Simulation summary

Calculations on Nb on Al's site in alpha-Al2O3 (R-3c) (charge 0, spin 1, about C3 symmetry, nucleus: Al with 6 O at 1.84 to 1.97 Å, 2.86 Å from the atom with the most spin, mean of 3 alike) with DD-PBE0 on HSE06 geometries (remark: the isotropic part lacks core polarization) yield a ²⁷Al Fermi contact coupling A_iso of 1.38 MHz and a ²⁷Al anisotropic hyperfine constant b (A∥ = a + 2b) of 0.70 MHz.